{"formula": "SrRuO3", "sg": "Pnma", "case": "dilute Sc solute", "xc": "r2SCAN meta-GGA", "remark": "it replaces Ru; with a chemical potential of -1.27 eV for the replaced atom", "heat of solution from its element [eV]": -8.55}
{"formula": "Ni3Pd2", "sg": "R-3m", "case": "(01-12) surface, ending in half a plane of Ni over Ni and Pd", "xc": "r2SCAN meta-GGA", "outer atoms move out from slab middle (Ni) [Å]": -0.46}